DFT results

Formula & Space group & System & Method & Remark & Result \\
\hline
diamond-cubic Ge & Fd-3m & C on Ge's site next to interstitial H, net spin 1 μB at charge 0 and 0 μB at charge -1, in a metastable form at charge 0 & HISS & it has rearranged away from the named sites; this method missed its lab check & (0/−) charge transition level above the VBM 0.34 eV; (0/−) charge transition level below the CBM 0.73 eV \\
ZrO2 & P42/nmc & interstitial Pt & G0W0 from r2SCAN + r2SCAN relaxation energies & a lower state may be missing; spin-orbit coupling matters here, and is left out; less sure for a partly filled d or f shell; an unsure finite-size correction; the host's gap may be too narrow; not converged with the cell's size; not checked against measurements & (5+/4+) charge transition level above the VBM 0.82 eV; (4+/2+) charge transition level above the VBM 2.45 eV \\
ordered Hf$_{0.5}$Zr$_{0.5}$O$_{2}$ & P2$_{1}$ & C$_{\mathrm{i}}$ defect, alloy with an ordered atomic arrangement & G0W0 from r2SCAN + r2SCAN relaxation energies & a lower state may be missing; a charge may not be stable; the host's gap may be too narrow; not converged with the cell's size; not checked against measurements & (2+/+) charge transition level above the VBM 3.43 eV; (+/0) charge transition level above the VBM 3.34 eV; (0/−) charge transition level above the VBM 3.62 eV \\
β-silicon nitride & - & P$_{\mathrm{Si}}$-H$_{\mathrm{i}}$ associate, total magnetic moment 0 μB for q = +2 and 1 μB for q = +1, metastable configuration at q = +1 & HISS & one charge is never the lowest (negative U); the pair isn't bound at some charges; this method missed its lab check & (2+/+) charge transition level above the VBM 4.81 eV; (2+/+) charge transition level below the CBM 1.81 eV \\
α-aluminium fluoride & R$\bar{3}$c & Cl$_{\mathrm{F}}$ defect & r2SCAN with HSE06 band edges & an unsure finite-size correction; the carriers may be the host's own; a charge may not be stable; the host's gap may be too narrow & (2+/+) charge transition level above the VBM 0.84 eV; (2+/+) charge transition level below the CBM 9.68 eV \\
P on S's site in free-standing monolayer 1T-PtS2 & - & - & r2SCAN+rVV10 with spin–orbit coupling & such values missed their lab check & (+/0) charge transition level above the VBM -0.03 eV; (+/0) charge transition level below the CBM 2.04 eV; defect level ε(+1/0) with respect to the vacuum level -6.63 eV; (0/−) charge transition level above the VBM 1.17 eV; (0/−) charge transition level below the CBM 0.84 eV; defect level ε(0/-1) with respect to the vacuum level -5.42 eV \\
α-Al2O3 & R-3c & S on O's site, net spin 1 μB at charge +1 and 0 μB at charge 0 & hybrid DFT (HSE06) & one charge is never the lowest (negative U) & (+/0) charge transition level above the VBM 1.76 eV; (+/0) charge transition level below the CBM 6.35 eV \\
substitutional In on the Mo site in freestanding 2H-MoTe$_{2}$ monolayer & - & - & r2SCAN+rVV10 with spin–orbit coupling & such values missed their lab check & (+/0) charge transition level above the VBM -0.22 eV; (+/0) charge transition level below the CBM 1.26 eV; defect level ε(+1/0) with respect to the vacuum level -5.16 eV; (0/−) charge transition level above the VBM 0.64 eV; (0/−) charge transition level below the CBM 0.40 eV; defect level ε(0/-1) with respect to the vacuum level -4.30 eV \\
monoclinic HfO2 & P21/c & interstitial Co, net spin 0 μB at charge -1 and 1 μB at charge -2 & DFT (r2SCAN) & one charge is never the lowest (negative U); one charge would lose its carrier to a band; this method missed its lab check & (−/2−) charge transition level above the VBM 5.02 eV; (−/2−) charge transition level below the CBM -0.44 eV \\
Co adatom defect in free-standing monolayer WS$_{2}$ (2H phase) & - & - & r2SCAN+rVV10 & such values missed their lab check & (+/0) charge transition level above the VBM 0.87 eV; (+/0) charge transition level below the CBM 1.10 eV; defect level ε(+1/0) with respect to the vacuum level -5.08 eV; (0/−) charge transition level above the VBM 1.81 eV; (0/−) charge transition level below the CBM 0.17 eV; defect level ε(0/-1) with respect to the vacuum level -4.15 eV \\
rhombohedral LaAlO3 & R-3c & interstitial H next to interstitial H, in its lowest form at each charge & DD-r2SCAN & not checked against measurements & (2+/0) charge transition level above the VBM 3.82 eV \\
wurtzite AlN & P63mc & Ir on Al's site & r2SCAN with HSE06 band edges & spin-orbit coupling matters here, and is left out; less sure for a partly filled d or f shell; an unsure finite-size correction; the host's gap may be too narrow & (2−/3−) charge transition level above the VBM 5.15 eV; (2−/3−) charge transition level below the CBM 0.45 eV \\
Hf monovacancy in a freestanding 1T-phase HfSe$_{2}$ monolayer & - & - & hybrid DFT (HSE06) & such values missed their lab check & (0/2−) charge transition level above the VBM 1.02 eV; (0/2−) charge transition level below the CBM 0.34 eV; defect level ε(0/-2) with respect to the vacuum level -5.12 eV \\
bixbyite indium(III) oxide & Ia$\bar{3}$ & Ge$_{\mathrm{In}}$ defect, at the 8a Wyckoff position with 6 O nearest neighbours, average distance 2.18 Å & DD-RSH-CAM + a hydrogenic model with r2SCAN's band mass & the host's gap may be too wide; this method missed its lab check & (+/0) charge transition level above the VBM 3.65 eV; (+/0) charge transition level below the CBM 0.03 eV \\
3R-MoS2 & R3m & Ge on S's site, on the 3a site with 3 Mo neighbours at a mean 2.40 Å & hybrid DFT (HSE06) & - & (−/2−) charge transition level above the VBM 0.86 eV; (−/2−) charge transition level below the CBM 0.48 eV \\
free-standing 2H-WSe$_{2}$ monolayer with N replacing one Se atom and a neighbouring Se atom missing from the same plane & - & - & hybrid DFT (HSE06) & such values missed their lab check & (+/0) charge transition level above the VBM -0.17 eV; (+/0) charge transition level below the CBM 2.25 eV; defect level ε(+1/0) with respect to the vacuum level -5.65 eV; (0/−) charge transition level above the VBM 0.74 eV; (0/−) charge transition level below the CBM 1.34 eV; defect level ε(0/-1) with respect to the vacuum level -4.74 eV \\
cubic diamond (carbon) & - & B$_{\mathrm{i}}$ defect & hybrid DFT (HSE06) & a lower state may be missing; the guest may have taken a host atom's site; the host's gap may be too narrow; this method missed its lab check & (+/0) charge transition level above the VBM 1.31 eV; (+/0) charge transition level below the CBM 3.99 eV; (0/−) charge transition level above the VBM 2.56 eV; (0/−) charge transition level below the CBM 2.74 eV; (−/2−) charge transition level above the VBM 4.98 eV; (−/2−) charge transition level below the CBM 0.32 eV \\
ferroelectric LiNbO3 & R3c & interstitial Ta & hybrid DFT (HSE06) & a lower state may be missing; spin-orbit coupling matters here, and is left out; less sure for a partly filled d or f shell; an unsure finite-size correction; a charge may not be stable; the host's gap is unsure; the guest may have taken a host atom's site; this method missed its lab check & (5+/4+) charge transition level above the VBM 4.19 eV; (5+/4+) charge transition level below the CBM 1.04 eV \\
A-lanthana & - & Mo$_{\mathrm{i}}$ defect & DD-RSH-CAM & a lower state may be missing; less sure for a partly filled d or f shell; r2SCAN misplaces the host's 4f levels; an unsure finite-size correction; a charge may not be stable; the host's gap may be too wide; this method missed its lab check & (6+/5+) charge transition level above the VBM 2.21 eV; (6+/5+) charge transition level below the CBM 4.07 eV \\
zircon-type hafnium orthosilicate & - & Mg$_{\mathrm{Hf}}$ defect & r2SCAN with HSE06 band edges + a polaron self-interaction correction & a charge may not be stable; the host's gap may be too narrow; the carriers probably lie mostly on the host's atoms & (−/2−) charge transition level above the VBM 1.56 eV; (−/2−) charge transition level below the CBM 5.69 eV \\
4H-silicon carbide & - & Na$_{\mathrm{C}}$ defect, Wyckoff 2b site, 4-fold coordinated by Si, mean neighbour distance 1.88 Å & hybrid DFT (HSE06) & a charge may not be stable; the host's gap may be too narrow & (+/0) charge transition level above the VBM 2.27 eV; (+/0) charge transition level below the CBM 0.87 eV; (0/−) charge transition level above the VBM 2.41 eV; (0/−) charge transition level below the CBM 0.73 eV \\
boron carbide & Cm & W$_{\mathrm{i}}$ defect & G0W0 from r2SCAN + r2SCAN relaxation energies & a lower state may be missing; spin-orbit coupling matters here, and is left out; less sure for a partly filled d or f shell; the host's gap may be too narrow; not converged with the cell's size; not checked against measurements & (0/−) charge transition level above the VBM 2.73 eV; (−/2−) charge transition level above the VBM 3.26 eV \\
cubic BAs & F-43m & As on B's site next to interstitial H, in its lowest form at each charge & DFT (r2SCAN) & not checked against measurements & (0/−) charge transition level above the VBM 1.31 eV; pressure coefficient of ε(0/-1) − E$_{V}$ 1 meV/GPa; pressure coefficient of the (0/-1) transition level relative to the conduction band, as depth below the CBM -8 meV/GPa \\
low quartz (silicon dioxide) & - & Sb$_{\mathrm{Si}}$ defect, total spin moment of 0 μB in the +1 charge state and 1 μB in the 0 charge state & DD-r2SCAN & - & (+/0) charge transition level above the VBM 5.40 eV; (+/0) charge transition level below the CBM 5.18 eV \\